Calculated properties

| Compound | Symmetry | Case | Theory | Remark | Result |
|---|---|---|---|---|---|
| orthorhombic ScCuSnS3 | Cmc2_1 | - | DFT-PBEsol | - | cell volume per atom 19 A^3/atom |
| cubic Nb3Mo5 | Im-3m | - | DFT-r2SCAN | without LO-TO splitting | highest optical phonon frequency at Γ 264 cm⁻¹ |
| HfZrPtN | P-6m2 | - | r2SCAN-L | - | heat of formation -1.3 eV per atom |
| tetragonal SrTiN2 | I-42d | - | PET-OMat-S (machine-learned potential) | - | cell volume per atom 16 A^3/atom |
| monoclinic CoPt7Ge2 | Cm | - | SevenNet-0 (machine-learned potential) | - | cell volume per atom 16 A^3/atom |
| trigonal ScLaPt2Al2 | P-3m1 | at 12 GPa | MACE-MPA-0 (machine-learned potential) | - | frequency of the lowest Γ-point optical mode (negative values denote imaginary frequencies) 78.25 cm⁻¹ |
| A15 Mo3Ir | - | - | DFT-r2SCAN | - | cell volume per atom 15 A^3/atom |
| orthorhombic ordered LaTa0.5Nb1.5Rh2 | C222 | - | DFT-r2SCAN | - | electronic density of states near the Fermi level (within about 0.2 eV) 0.605 states/eV per atom |
| tetragonal ordered LaCr2Si1.5Ge0.5C | I4mm | - | MACE-MPA-0 (machine-learned potential) | - | arithmetic mean of the Voigt and Reuss shear moduli 86.70 GPa; Hill-averaged Young's modulus 214.4 GPa; maximum phonon frequency at Γ (simulation cell) 528.8 cm⁻¹; Poisson's ratio (Voigt–Reuss–Hill average) 0.236; longitudinal sound velocity v_l (polycrystalline) 6.362 km/s; v_t (polycrystal) 3.738 km/s |
| manganese aluminum boride MAB phase | Cmmm | +2% uniaxial strain along [100], other dimensions held | DFT-r2SCAN | - | mean nearest-neighbour (NN) spacing 2.011 Å; distance from manganese to the closest atom in its first coordination shell 2.133 Å; distance from manganese to the furthest atom in its first coordination sphere 2.152 Å |
| Cd3Hg2ZnS6 | P3m1 | - | DFT (LDA) | doubtful: the gap is so narrow that the bands may be inverted | directional harmonic mean hole mass ⟨1/m_h*⟩⁻¹ 0.138 m_0 |
| monoclinic AlLa2 | C2/c | - | DFT-PBEsol | without LO-TO splitting | highest optical phonon frequency at Γ 204 cm⁻¹ |
| tetragonal Ti2NiAu | P4mm | - | DFT (LDA) | doubtful: it includes the strain energy of another functional's geometry | heat of formation -0.4 eV per atom |
| Ga2SSeTe | Cm | - | DFT (LDA) | - | cell volume per atom 25 A^3/atom |
| cubic VRe | Pm-3m | - | RPA@r2SCAN | - | heat of formation -0.4 eV per atom |
| rhombohedral ScZnAlO4 | R3m | +1.2% uniaxial strain along [0001] | rVV10 | - | strain energy per atom 1.030 meV per atom; applied uniaxial stress (σ > 0 for tension) 2.577 GPa |
| trigonal MgYNi2Si2 | P-3m1 | - | DFT (LDA) | - | electronic density of states near the Fermi level (within about 0.2 eV) 0.496 states/eV per atom |
| orthorhombic MgZrTiO5 | Cmc2_1 | - | DFT (LDA) | - | directional harmonic mean hole mass ⟨1/m_h*⟩⁻¹ 1.110 m_0; mixing energy relative to MgTi2O5 and MgZr2O5 in the Cmcm structure 15.47 meV per atom |
| Ca2SrWO6 | C2/m | - | DFT-HSE06 | without LO-TO splitting | highest optical phonon frequency at Γ 826 cm⁻¹ |
| tetragonal ScRhIr2 | P4/mmm | - | r2SCAN+rVV10 | - | electronic density of states near the Fermi level (within about 0.2 eV) 0.902 states/eV per atom; mean Fermi velocity ⟨v_F⟩ 4.336 10⁵ m/s |
| rhombohedral ZrNb2C2 | R-3m | on the lattice of TaNb2C2 | DFT-r2SCAN | - | phonon resistivity ρ_ph perpendicular to c at T = 300 K 14.83 μΩ·cm; ρ_ph(300 K) along c 19.44 μΩ·cm; electron-phonon coupling constant λ 0.229; average distance an electron travels between collisions at 300 K 15.28 nm |
| MgNiP | I4/mmm | - | DFT (LDA) | - | calculated band-gap energy 0.0 eV |
| cubic MgHfCoGa | F-43m | - | r2SCAN-L | - | cell volume per atom 16 A^3/atom |
| tetragonal SrLu2S2H4 | I4/mmm | -0.5% uniaxial strain along [100] | DFT-HSE06 | without LO-TO splitting | highest optical phonon frequency at Γ 1136 cm⁻¹ |
| tetragonal ordered Cs0.5Rb0.5KS | P4mm | - | DFT-HSE06 | - | calculated band-gap energy 3.1 eV |
| monoclinic Ca3Mg3La4 | P2/m | - | PET-MAD-S 1.6 (machine-learned potential) | doubtful | bulk modulus 26 GPa |
| Hg2Ge2P3Bi | C2 | - | PET-MAD-S 1.6 (machine-learned potential) | - | bulk modulus 61 GPa |
| monoclinic HfTaPd10 | C2/m | - | DFT (LDA) | doubtful: it includes the strain energy of another functional's geometry | heat of formation -0.5 eV per atom |
| rhombohedral ordered Cd0.5Zn1.5GeO4 | R-3m | - | DFT-PBEsol | - | directional harmonic mean hole mass ⟨1/m_h*⟩⁻¹ 1.271 m_0; arithmetic mean of the Voigt and Reuss shear moduli 57.27 GPa; Hill-averaged Young's modulus 155.1 GPa; C11 263.2 GPa; C12 137.7 GPa |
| Sr2AuBiO6 | C2/m | +0.8% biaxial strain in the (010) plane | DFT-r2SCAN | - | strain energy per atom 0.924 meV per atom; direction-averaged in-plane stress σ_ip (positive for tension) 1.220 GPa |
| Mg2La2Ag3AuIn2 | C2 | - | DFT-r2SCAN | - | frequency of the lowest Γ-point optical mode (negative values denote imaginary frequencies) 37.79 cm⁻¹ |
| rhombohedral SrCaBiI | R3m | - | LAK | - | cell volume per atom 40 A^3/atom |